Calculated properties

hexagonal SrCuBi (P63/mmc); optB88-vdW (remark: without LO-TO splitting); highest Γ-point phonon frequency 167 1/cm
monoclinic CuScBiCrO6 (Cm); LDA+U; largest on-site spin moment 2.264 μB
Ba2CaZn3O3S3 (R3), -1.5% biaxial strain in the (0001) plane; r2SCAN meta-GGA; unit-cell parameter a 6.712 Å; lattice parameter c 18.01 Å; theoretical density 4.644 g/cm³; ⟨dNN⟩ 2.146 Å; shortest Ba–neighbor distance in the first coordination shell 2.506 Å; longest Ba–X distance (X = first-shell neighbor) 2.515 Å
B4AlSb3As2 (Imm2), +2.25% uniaxial strain along [001]; DFT (PBEsol); average volume per atom 17.8 Å3/atom
orthorhombic CaNiIn2 (Cmcm); DFT (PBEsol); average volume per atom 20.7 Å3/atom
ZnGa2STe2Se (P1); MS-B86bl; ΔH_mix relative to ZnGa2SSe3 (P1) and ZnGa2STe3 (P1) 12.38 meV atom⁻¹
hexagonal Mg4PtAgGe2 (P-6m2); HSE06 hybrid DFT; calculated band gap 0.00 eV
tetragonal ordered Mg0.25Cd0.75O (I4/mmm); DFT (PBEsol); heat of formation -1.46 eV per atom
rhombohedral Pt3Cu5 (R-3m); HSE06 hybrid DFT (remark: doubtful); D(E) averaged from about 0.2 eV below to about 0.2 eV above EF 0.318 states/eV per atom
monoclinic MgAgGaTe3 (Cm); HSE06 hybrid DFT; frequency of the lowest Γ-point optical mode (negative values denote imaginary frequencies) 35.19 1/cm
tetragonal Mo2Co (I4/mcm); EAM (force field); average volume per atom 14.3 Å3/atom
tetragonal K2CaCdSb2 (P-4m2), under uniaxial strain of +2.4% in the [100] direction, other dimensions fixed; DD-r2SCANH; calculated band gap 1.56 eV
orthorhombic Ga5N4Sb (Imm2); optB88-vdW; D(E) averaged from about 0.2 eV below to about 0.2 eV above EF 0.108 states/eV per atom
Hg2SSe (P-4m2); r2SCAN meta-GGA (remark: without LO-TO splitting); highest Γ-point phonon frequency 224 1/cm
rhombohedral SnHfO3 (R3m); DFT (PBEsol) (remark: doubtful: two programs disagree under PBEsol); average linear CTE at room temperature 1.622 ppm/°C
orthorhombic ordered In0.5Ga0.5BN2 (Amm2), under uniaxial strain of +3.6% in the [010] direction, other dimensions fixed; DD-RSH-CAM; calculated band gap 3.28 eV